Calculations on Cs3SrCa2F9 in P-3m1 with HSE06 hybrid DFT yield a calculated Eg^dir of 8.97 eV and a calculated E_gap with SO coupling of 8.93 eV. With HSE06 hybrid DFT, we obtain for CrPN3 in Amm2 a calculated Eg^dir of 0.77 eV. With r2SCAN+U, we obtain for Li5WO5 in C2/m a calculated Eg^dir of 1.60 eV and a calculated E_gap with SO coupling of 1.43 eV. With HSE06 hybrid DFT, we obtain for CrTi3Sn2(PO4)6 in R3 a calculated Eg^dir of 1.24 eV and a calculated E_gap with SO coupling of 1.24 eV.